Calculated properties

magnesium germanium arsenide (MgGeAs2) [Pna2_1] / rev-vdW-DF2 / average electron effective mass 0.08 m₀
CsLiPdO2 [C2/m] / mBEEF / average electron effective mass 0.63 m₀
NaAgF2 [P6_3/mmc] / DFT (PBEsol) / average electron effective mass 0.53 m₀
Sn2SiC3 [Imm2] / GLLB-SC / average electron effective mass 0.32 m₀
MgBeSi2P4 [I-4] / r2SCAN meta-GGA / average electron effective mass 0.38 m₀
K2BaCd2O4 [C2/m] / r2SCAN meta-GGA / average electron effective mass 0.48 m₀
ordered CdS0.25Te0.625Se0.125 [P1] / HISS / average electron effective mass 0.13 m₀
Ba3Ca4O7 [Immm] / DFT-LDA / average electron effective mass 0.71 m₀
Ga3BN2P2 [P-4m2] / DFT-LDA / average electron effective mass 0.17 m₀
Sc2InYN4 [P2/m] / DFT (PBEsol) / average electron effective mass 0.27 m₀
ordered AlSiAs0.25P0.75 [Cm] / r2SCAN+D3(BJ) (remark: doubtful) / average electron effective mass 0.33 m₀
BeCdPo2 [Pmn2_1] / DFT (PBEsol) (remark: doubtful: the gap is so narrow that the bands may be inverted) / average electron effective mass 0.03 m₀
ordered In0.2Ga0.8Sb0.4P0.6 [Cm] / HSE06 hybrid DFT / average electron effective mass 0.09 m₀
Sr2SbSnAs [P21/m] / DFT (PBEsol) (remark: doubtful: the gap is so narrow that the bands may be inverted) / average electron effective mass 0.18 m₀
Al7As2Sb5 [R3m] / DFT-LDA / average electron effective mass 0.10 m₀
MgHg3S3Te [Pmn21] / DFT (PBEsol) (remark: doubtful: the gap is so narrow that the bands may be inverted) / average electron effective mass 0.04 m₀
ordered Ga0.5Al0.5BN2 [Pm] / DFT (PBEsol) / average electron effective mass 0.79 m₀
sodium digermanate (Na2Ge2O5) [C2/m] / DFT (PBEsol) / average electron effective mass 0.33 m₀
ordered Hg0.25Zn0.75Se0.75Te0.25 [R3m] / r2SCAN meta-GGA / average electron effective mass 0.07 m₀
ordered Ba0.5Sr0.5ZrO3 [Imm2] / HISS / average electron effective mass 0.60 m₀
Sc2InAlN4 [Cmmm] / r2SCAN meta-GGA (remark: doubtful) / average electron effective mass 0.34 m₀
BaMgSe2 [Cmcm] / DFT (PBEsol) / average electron effective mass 0.44 m₀
ordered Ga0.8Al0.2Sb0.8As0.2 [I-4m2] / r2SCAN meta-GGA / average electron effective mass 0.04 m₀
Al3PAs2 [Cmc2_1] / DFT (PBEsol) (remark: doubtful) / average electron effective mass 0.31 m₀